Simulation summary

| Compound | Space group | Functional | Formation energy [eV atom⁻¹] |
|---|---|---|---|
| ScInSi₂O₇ | #5 | GGA-PBEsol | -2.81 |